[DFT-PBEsol] Mg3ZrAg4 in P4/mmm: lowest optical phonon at the zone centre (negative if imaginary) = 48.41 cm⁻¹, resistivity from phonons at 300 K (in the basal plane) = 29.50 μΩ cm, resistivity from phonons at 300 K (along c) = 20.26 μΩ cm, electron-phonon coupling constant λ = 0.423, electrons' mean free path at 300 K = 5.958 nm
[rVV10] PtPdTe3S in P3m1, no. 156: volume = 24.1 Å³ per atom
[DFT-HSE06] TiZnAl in P-6m2, no. 187, on the lattice of TiZnGa: calculated band gap = 0.00 eV
[DFT-r2SCAN] ScIrCoAl in F-43m: volume = 14.1 Å³ per atom
[DFT-PBEsol] Ga7P4Sb3 in R3m, no. 160: lowest optical phonon at the zone centre (negative if imaginary) = 30.58 cm⁻¹, mean lattice thermal conductivity at 300 K = 14.10 W/(m K), lattice thermal conductivity across the c axis at 300 K = 16.68 W/(m K), lattice thermal conductivity along the c axis at 300 K = 8.942 W/(m K), mean lattice thermal conductivity at 300 K with a single isotope of each element = 14.38 W/(m K)
[DFT-HSE06] Ti2Al3 in P4/m (remark: without LO-TO splitting): highest zone-center phonon frequency = 349 cm⁻¹
[DFT-PBEsol] CsRb2Ir3Te6 in Cm, no. 8: calculated band gap = 0.80 eV
[BLYP] ScRhZn4 in F-43m: hole mass (harmonic mean over directions) = 0.134 m_e, shear modulus (Hill average) = 60.18 GPa, Young's modulus (Hill average) = 150.9 GPa, elastic constant C11 = 213.7 GPa, elastic constant C12 = 46.06 GPa
[r2SCAN+D3(BJ)] V2PtS4Se2 in P3m1, no. 156: net magnetic moment = 0.24 μB per atom
[DFT-r2SCAN] SrCa4O5 in C2/m, no. 12, +1.6% biaxial strain in the (001) plane: energy relative to the unstrained cell = 5.244 meV/atom, mean in-plane stress, positive in tension = 3.522 GPa
[DFT-PBEsol] Heusler Rh2CuSn in Fm-3m: formation energy = -0.36 eV per atom
[DFT-r2SCAN] Sc2SnSiO7 in Cm, no. 8: mean electron effective mass = 0.63 electron masses